DFT results

crystal; space group; system; theory; remark; result
cubic NaBaSrO6I; F-43m; -; PBEsol; doubtful; harmonic average of the effective mass of holes over crystal directions 1.493 m₀
SnSi5N8; Pm; neutral N vacancy (site 4 of 8), 28-atom cell, from the pure elements; r2SCAN; -; formation enthalpy 1.81 eV
tetragonal NbW4Si10; I4/mmm; As dopant on a Si site (As_Si) (site 3 of 5), 5% As; r2SCAN; -; "cell parameter a 3.233 Å; cell length c 39.46 Å; mean dopant-site bond length (CN = 10) 2.652 Å; change in average atomic volume 0.792 %"
tetragonal SnTe3; P4/nmm; (100) surface plane, 8.8 Å film; HSE06; doubtful: the cells may differ in a second way, such as a distortion that only some of them made, so their differences needn't come from the stated change; workfunction 4.58 eV
CoSb2F12; P-1; sheet, 2 layers; r2SCAN; -; maximum atom-resolved spin moment 2.711 Bohr magnetons
tetragonal TiVRu; I4mm; Nb dopant on a Ti site (Nb_Ti), 1 in 9; r2SCAN; -; energy of substitution 0.54 eV
trigonal BaSbAs; P3m1; Ni dopant on an As site (Ni_As), 1 in 9; optB88-vdW; -; DOS within ~0.4 eV of E_F 0.437 states/eV per atom
tetragonal Hf5CuZn4; P4/mmm; (101) surface plane, 9.5 Å film; r2SCAN; -; DOS within ~0.2 eV of E_F 0.885 states/eV per atom